First-principles data

Calculations on FLuO3Se (space group P2_1/m, #11) with r2SCAN (remark: without LO-TO splitting) yield a top zone-centre optical mode of 870 cm⁻¹.

With r2SCAN, we obtain for LiPbY (space group F-43m, #216) a volume per atom of 24.3 Å³ per atom.

Calculations on Hf2PTe (space group P6_3/mmc, #194) with r2SCAN yield a room-temperature resistivity of 29.0 μΩ cm.

Calculations on Na5SnSb4 (space group P4/m) with r2SCAN+rVV10 yield a calculated energy band gap of 0.00 eV.

With LDA, we obtain for AlB5Nb3 (space group P-62m, #189) a formation energy per atom of -0.47 eV atom⁻¹.

Calculations on N7Nb5 (space group Immm, #71) (wavelength: 633, thickness: 200) with PBEsol yield a CIE 1976 a,b chroma of 6, a solar absorptance α_s (flat surface) of 51 %, a luminous transmittance in daylight (200 nm film) of 0.0 %, a photon-energy span of the hyperbolic band of 0.22 eV and a polarization contrast in reflectance at 633 nm of 14 points.

Calculations on HMn3Pt (space group P-4m2, #115) with r2SCAN yield a volume per atom of 12.0 Å³ per atom.

With r2SCAN+rVV10, we obtain for H4K2Mg (space group I4/mmm, #139) a ρ of 1.66 g/cm³, an E_hull (compound itself excluded from the hull) of -5 meV per atom and a cohesive energy E_c of 2.23 eV atom⁻¹.

With LDA, we obtain for Mg2S4Zr (space group Cmmm, #65) a total magnetic moment per atom of 0.00 μB per atom.

Calculations on BaO6TiW (space group P312, #149) with the learned potential PET-MAD, at its own relaxed structure and not DFT's yield a MLIP-optimized volume of 14.81 Å³ per atom, a formation energy (MLIP relaxation, no DFT) of -3.002 eV atom⁻¹ and a ML-predicted energy above hull at the ML-relaxed geometry of 39 meV per atom.

Calculations on Pb4Pt (space group P4/mcc, #124) with r2SCAN+rVV10 yield a formation energy per atom of -0.12 eV atom⁻¹.

Calculations on Tl2HfAs2O6 (space group R-3m) with HSE06 yield a calculated minimum direct band gap of 3.74 eV and a ρ of 7.09 g/cm³.

With r2SCAN, we obtain for Ca3Co4Si4 (space group I-43m) a ρ of 4.37 g/cm³, an E_hull (compound itself excluded from the hull) of 8 meV per atom, a cohesive energy E_c of 4.49 eV atom⁻¹ and a Fermi-level density of states of 0.64 per eV per atom.

With r2SCAN, we obtain for LiCu4Br5 (space group Imm2) a formation energy per atom of -0.61 eV atom⁻¹.

With HSE06, we obtain for delafossite CuAlO2 (space group R-3m) a calculated energy band gap of 3.49 eV.

With phonons alone in PBEsol, with the spins held in order, at 300 K, we obtain for ScFe2 (space group Fd-3m) a phonon-limited electron MFP at room temperature of 7.2 nm and a ρ_ph(300 K) of 20.83 μΩ cm.

When BiIrTe (pyrite type, Pa-3) is measured, the density is 12.79 g/cm³ (298 K, X-ray density). Calculations on BiIrTe (space group R3, #146) with rev-vdW-DF2 yield a ρ of 12.32 g/cm³ and an E_hull (compound itself excluded from the hull) of -57 meV per atom.

With r2SCAN, we obtain for beta-C2H2O4 an avg. screening shift (O 1s) of 3.16 eV.

With r2SCAN, we obtain for LiHo2Al (space group Fm-3m) a volume per atom of 23.7 Å³ per atom.

With r2SCAN, we obtain for Al4CaY (space group F-43m, #216) an a* − b* of -8.

Calculations on Na2O3Pt (space group C2/m, #12) with r2SCAN yield a total magnetic moment per atom of 0.00 μB per atom.

Calculations on BaHf2PbS6 (space group Pmn2_1, #31) with r2SCAN+rVV10 yield a lowest zone-centre optical mode frequency of 36 cm⁻¹ and a wavenumber of the highest vibrational mode at the Brillouin zone center with TO–LO splitting of 431 cm⁻¹.

With the Bethe-Salpeter equation (on r2SCAN's bands), we obtain for Ca4F18Hg3Zn4 (space group P-1, #2) (gap: HSE06) a lowest singlet exciton binding energy from the Bethe–Salpeter equation of 0.996 eV, an energy separation from S_1 to the first bright excitonic state of 0.000 meV, an energy difference ΔE between the first non-dark singlet state and the lowest singlet state of 0.000 meV, a total oscillator strength of the lowest bright exciton of 2.57 per nm³, a f_osc (first bright exciton, optimal polarization) of 7.7 per nm³ and an energy of the lowest singlet exciton relative to the lowest triplet of 567.9 meV.

With HSE06, we obtain for Cu2GaKS3 (space group Ama2, #40) a calculated minimum direct band gap of 1.21 eV.